First-principles data

wurtzite AlN, zinc atom occupying an aluminum lattice site next to a zinc atom occupying an aluminum lattice site, charge -1, spin 1/2, about Cs symmetry, nucleus: N with 2 Al at 1.86 Å and 2 Zn at 2.03 to 2.10 Å, with the most spin; HSE; isotropic part of the nitrogen-14 hyperfine tensor 15.8 MHz; ¹⁴N anisotropic hyperfine constant b (A∥ = a + 2b) 28.2 MHz; ¹⁴N nuclear quadrupole coupling constant 5.33 MHz; asymmetry of the EFG tensor 0.07; net spin within the atom's Voronoi cell 0.588 electrons; site-projected net spin of s character (PAW sphere) 0.013 electrons
h-BN (P63/mmc), beryllium atom occupying a boron lattice site next to a carbon atom occupying a nitrogen lattice site, at the measured lattice, charge +1, spin 1/2, about Cs symmetry, nucleus: N with 3 B at 1.44 to 1.45 Å, 2.48 Å from the atom with the most spin, mean of 2 alike; HSE; isotropic part of the nitrogen-14 hyperfine tensor 3.61 MHz; ¹⁴N anisotropic hyperfine constant b (A∥ = a + 2b) 1.57 MHz; ¹⁴N nuclear quadrupole coupling constant -0.20 MHz; asymmetry of the EFG tensor 0.85; net spin within the atom's Voronoi cell 0.026 electrons; site-projected net spin of s character (PAW sphere) 0.002 electrons